DFT (r2SCAN) gives the Ir_Cu-H_i pair in cubic copper (Fm$\bar{3}$m) (supercell, N$_{sites}$ = 108) (remark: not checked against measurements) a binding energy of the lowest-energy configuration found (positive = attractive) of 0.140 eV.
DFT (r2SCAN) predicts that the Ti-Ti pair (Ti on Al's site) in RuAl (Pm-3m) (CsCl type structure, 108-site supercell) (remark: not checked against measurements) has a binding energy of the lowest-energy configuration found (positive = attractive) of -0.033 eV.
HSE06-D3(BJ) on r²SCAN+rVV10 geometries predicts that one H atom on free-standing pristine monolayer 1H-MoS2 (remark: barely checked against measurements) has an energy released on binding the free atom at its most stable site of 0.77 eV and an E(adsorbed) − E(sheet) − ½E(H$_2$), deepest site of 1.49 eV.
r²SCAN+rVV10 predicts that one P atom on suspended 1H-WS$_2$ monolayer with a closest-spaced top–bottom pair of S vacancies (remark: barely checked against measurements) has an energy released on binding the free atom at its most stable site of 4.42 eV and an energy relative to an adatom on the pristine sheet, at its deepest site of -3.84 eV.
RPBE on rescaled r²SCAN geometries gives the Ge–C complex, with Ge substituting for Si and C sitting off-center in the Ni vacancy, in orthorhombic nickel monosilicide (Pnma) (MnP prototype, 96-site cell, d$_{pair}$ = 3.04 Å, d$_{sites}$ = 2.39 Å, no host atom neighboring both defects, C adjacent to 4 Si + 1 Ni) (remark: not checked against measurements; may include binding to the vacancy beside C) an E$_b$ (positive if bound) of 0.150 eV.
RPBE on rescaled r²SCAN geometries gives the Mo_Al-O_i pair in cubic aluminum (Fm$\bar{3}$m) (3.44 Å pair in a 108-site cell, 2 host atoms common to both first shells, O–Al coordination number 4) (remark: not checked against measurements; may not be converged with the k-mesh) an E$_b$ (positive if bound) of -0.010 eV.
RPBE on r²SCAN+rVV10 geometries gives one In adatom on freestanding perfect 1H-MoS$_2$ monolayer with the in-plane lattice expanded by 2% biaxially (remark: the same calculation in r2SCAN+rVV10 missed its lab check) a depth of the deepest binding site below the free-atom energy (positive if bound) of 0.98 eV and a saddle-point energy for passing through, measured from the free-atom limit of 4.96 eV.
RPBE on rescaled r²SCAN geometries gives the Ta_Mo-C_i pair in cubic molybdenum (Im$\bar{3}$m) (supercell, N$_{sites}$ = 108) (remark: not checked against measurements) a binding energy of the lowest-energy configuration found (positive = attractive) of 0.145 eV.
RPBE on r²SCAN+rVV10 geometries gives one Sc atom on free-standing monolayer 1H-MoSe2 with two neighbouring empty Se columns (remark: the same calculation in r2SCAN+rVV10 missed its lab check) a depth of the deepest binding site below the free-atom energy (positive if bound) of 4.82 eV, a saddle-point energy for passing through, measured from the free-atom limit of -3.27 eV, an energy at the most stable site relative to an adatom on the pristine sheet of -3.52 eV and an energy relative to an adatom on the pristine sheet at the transition state for passing through of -1.97 eV.
RPBE on r²SCAN+rVV10 geometries gives V adatom on free-standing 1H-MoTe$_2$ monolayer with a Mo monovacancy (remark: the same calculation in r2SCAN+rVV10 missed its lab check) a depth of the deepest binding site below the free-atom energy (positive if bound) of 8.47 eV, a saddle-point energy for passing through, measured from the free-atom limit of -2.20 eV, an energy at the most stable site relative to an adatom on the pristine sheet of -7.00 eV and an energy relative to an adatom on the pristine sheet at the transition state for passing through of -0.73 eV.
DFT (r2SCAN) gives the Cu_Ru-N_i pair in hexagonal ruthenium (P6$_3$/mmc) (2.02 Å pair in a 96-site cell, 2 host atoms common to both first shells, N–Ru coordination number 5) (remark: not checked against measurements) an E$_b$ (positive if bound) of 0.326 eV.
RPBE on r²SCAN+rVV10 geometries predicts that single Cs atom on freestanding 1T-HfS$_2$ monolayer with one S vacancy in the top S layer (remark: the same calculation in r2SCAN+rVV10 missed its lab check) has a depth of the deepest binding site below the free-atom energy (positive if bound) of 2.28 eV and an energy at the most stable site relative to an adatom on the pristine sheet of 0.19 eV.
rev-vdW-DF2 on r²SCAN+rVV10 geometries predicts that one S atom on free-standing monolayer h-BN with a four-atom hole (one B and its three neighbours) (remark: barely checked against measurements) has an energy released on binding the free atom at its most stable site of 5.34 eV and an energy relative to an adatom on the pristine sheet, at its deepest site of -4.36 eV.